According to r2SCAN with semicore states, an O atom (bonded to 3 In at 2.04 to 2.06 Å) in amorphous In-Zn oxide (In:Zn = 2:1) (defect-free, quenched sample 7) (remark: such values missed their lab check; a learned potential made the glass) has an oxygen-17 quadrupolar coupling C_Q of 4.88 MHz.
At the transition-state theory on RPBE//r2SCAN+rVV10 level, the reaction O-H* + O-AlMe2* → (O)2AlMe* + CH4 (later ligand exchange; following O-H* + AlMe3 → O-AlMe2* + CH4; the grafted Al is bonded to two O and one OH of the surface) on hydroxylated monoclinic HfO₂(001), with 7.6 bridging OH per nm² (1.06 nm² cell) (remark: r2SCAN+rVV10 missed its lab check on barriers) shows a common logarithm of the barrier-crossing rate coefficient in s⁻¹ at 100 °C of 6.4, a common logarithm of the barrier-crossing rate coefficient in s⁻¹ at 200 °C of 7.7, a common logarithm of the barrier-crossing rate coefficient in s⁻¹ at 300 °C of 8.6 and a common logarithm of the barrier-crossing rate coefficient in s⁻¹ at 400 °C of 9.2.
At the HSE06 ΔSCF on r2SCAN geometries level, a metal with a share of the trapped electrons at an O vacancy (charge 0) in melt-quenched amorphous InGaZnO₄ (quench rate 3 K/ps) (remark: not checked against measurements; a learned potential made the glass) shows a Ga 2p core-level shift (CLS) averaged over 20 Ga sites and referenced to the mean Ga binding energy in the defect-free film of -0.41 eV, a Ga 2p BE shift vs. the defect-free film's Ga mean (lowest of 20 Ga sites) of -0.99 eV, a Ga 2p BE shift vs. the defect-free film's Ga mean (highest of 20 sites occupied by Ga) of 0.09 eV and a 1σ scatter in ΔEB(Ga 2p) over 20 sites where the atom is Ga of 0.29 eV.
According to r2SCAN-D4//ωB97X-D3(BJ), the product complex for the gas-phase ligand-exchange reaction MoOF₄ + Al(C₂H₅)₃ → MoO(C₂H₅)F₃ + Al(C₂H₅)₂F (singlet) (remark: not checked against measurements) has a relative enthalpy at 298 K (vs. separated reactants) of -200.9 kJ/mol.
According to rev-vdW-DF2, Ru(dmbd)(CO)3 adsorbed on Ru(10-15) precovered with 5.9 O per nm² (1.69 nm² cell, dmbd: 2,3-dimethylbutadiene) (remark: the search may have missed a lower arrangement of the layer) has a minimum Ru-Ru bond length between adsorbate and surface of 2.80 Å, a shortest interfacial C–Ru bond, adsorbate C to surface Ru of 1.97 Å, a shortest interfacial O–Ru bond, adsorbate O to surface Ru of 2.19 Å, a longest Ru-C bond length in the adsorbate of 2.30 Å, a longest C-C bond length in the adsorbate of 1.50 Å and a longest C-O bond length in the adsorbate of 1.31 Å.
According to HSE, a nearest-neighbor Be_{Ga}–Zn_{Ga} pair in hexagonal GaN (charge -1, spin 1/2, about C1 symmetry, nucleus: Be with 4 N at 1.80 to 1.83 Å, part of the defect, 1.81 Å from the atom with the most spin) has a ⁹Be Fermi contact parameter of 3.96 MHz, a ⁹Be anisotropic hyperfine parameter b (A∥ = a + 2b) of -0.98 MHz, a ⁹Be nuclear quadrupolar coupling constant CQ of 0.28 MHz, a nuclear quadrupole coupling asymmetry η of 0.42, a net spin within the atom's Voronoi cell of -0.004 electrons and a site-projected net spin of s character (PAW sphere) of -0.003 electrons.
According to RPBE//r2SCAN+rVV10, the etch step H2O2(g) → H2O (near the surface, with no covalent bond to it) + O (on the site's own Si and its neighbour Si), with the surface's Si-Si parted (the first reaction of H2O2 near the Si-Si back bond of (*Si)(*SiH)2SiF) on Si(110), with one H on each top Si atom (1.25 nm² cell) (remark: not checked against measurements) has an adsorption energy of the pre-reaction complex (negative if exothermic) of 0.08 eV and an E_rxn (product minus isolated reactants) of -4.19 eV.
According to RPBE-D3//r2SCAN+rVV10, CH₄/SrO-terminated tetragonal SrTiO₃(001) (clean) (coverage 0.83 per nm², intact) (remark: the real surface's reconstruction is left out) has an E_slab+ads − E_slab − E_ads,free of -0.24 eV.
According to harmonic transition-state theory on optB88-vdW//rev-vdW-DF2, the reaction HCOOH* → HCO* + OH* on Rh(111) precovered with 1.3 acac per nm² (1.57 nm² cell, acac: acetylacetonate) (remark: the same calculation in rev-vdW-DF2 missed its lab check on clean surfaces' barriers; the barrier may be too high, as the path starts above the reactants' lowest state) has a decadic logarithm of the forward rate coefficient in s⁻¹ at 200 °C of 6.4, a decadic logarithm of the forward rate coefficient in s⁻¹ at 300 °C of 7.5, a decadic logarithm of the forward rate coefficient in s⁻¹ at 400 °C of 8.2 and a log10 of the reverse rate coefficient in s⁻¹ per surface site at 300 °C, for unit coverages of the reacting species of 7.3.
According to harmonic transition-state theory on rev-vdW-DF2, the reaction Si2Cl6* → 2 SiCl3* on Si-terminated tetragonal MoSi2(112) precovered with 12.1 F per nm² (1.24 nm² cell) (remark: this method missed its lab check on clean surfaces' barriers; the surface itself rearranges; may include a further rebuilding of the surface; only an estimate, as no saddle converged; may be too fast, as any rise to the separated fragments isn't counted) has a decadic logarithm of the forward rate coefficient in s⁻¹ at 200 °C of -16.3, a decadic logarithm of the forward rate coefficient in s⁻¹ at 300 °C of -11.0, a decadic logarithm of the forward rate coefficient in s⁻¹ at 400 °C of -7.3 and a log10 of the reactive sticking probability at 300 °C, assuming no blocking by the layer of -23.5.
According to r2SCAN+rVV10, Ca:Hf₀.₅Zr₀.₅O₂ in the antipolar Pbca phase, 6.25 cation% Ca, with compensating V_O on 3.12% of O sites (clamped to the polar phase's (001) plane at 0% biaxial strain, in its own lowest orientation, one quasi-random Hf15Zr15Ca2O62 cell) has an average QTAIM atomic charge of Ca of 1.59 e, an average QTAIM atomic charge of Hf of 2.72 e, an average QTAIM atomic charge of Zr of 2.68 e and an average QTAIM atomic charge of O of -1.36 e.
At the r²SCAN level, a Ga atom (bonded to 5 O; 3.25 Å from the defect) at an O vacancy (charge +2; the missing O was bonded to 3 Ga; nearest metals Ga at 1.6 Å, Ga at 2.2 Å, Ga at 2.6 Å, Ga at 3.3 Å and Ga at 3.4 Å) in amorphous oxide of Ga and Zn in the atomic ratio 5:1 (remark: such values missed their lab check; a learned potential made the glass; includes a lasting rearrangement of the glass) shows a C_Q(⁷¹Ga) of -26.6 MHz and an asymmetry parameter of the nuclear quadrupole interaction of 0.58.
At the rev-vdW-DF2 level, CH₃CH₂OH(ads) on Pt(111) (remark: this method missed its lab check) shows a chemisorption or physisorption energy (negative if bound) of -0.68 eV and a formation energy taking CH₄(g), H₂O(g) and H₂(g) as reference states of 0.99 eV.
According to HSE, indium on the hafnium site near the interface of a-HfO₂ on a-In₃GaZn₂O₈ (5.6 Å into the amorphous HfO2 from interface 2, at a site bonded to 6 O) (remark: one site in one model; shallow levels aren't counted) has an energetically favored charge state with the Fermi level at the top of the valence band of amorphous In₃GaZn₂O₈ of 1 e and a q at EF = E_CBM of amorphous In₃GaZn₂O₈ of -1 e.
According to PW6B95-D3(BJ)//ωB97X-D3(BJ), the reactant complex of the gas-phase protolysis RuOF4 + (CH3)2NNH2 → RuO(CH3N(CH3)NH)F3 + HF (singlet) (remark: not checked against measurements) has a relative enthalpy at 298 K (vs. separated reactants) of -123.9 kJ/mol.
At the HSE06 on r2SCAN geometries level, an O atom (bonded to 1 In, 1 Ga and 2 Zn; to 1 In, 1 Ga and 1 Zn without the defect; 2.73 Å from the defect) at interstitial H (charge -1; as H on metal; nearest metals Ga at 1.6 Å, Zn at 1.9 Å, Zn at 3.1 Å, In at 3.2 Å and In at 3.3 Å) in amorphous In-Ga-Zn oxide (In:Ga:Zn = 2:1:3) (remark: such values missed their lab check; a learned potential made the glass; usually not the lowest form at this charge; includes a lasting rearrangement of the glass) shows an oxygen-17 quadrupolar coupling C_Q of -2.60 MHz.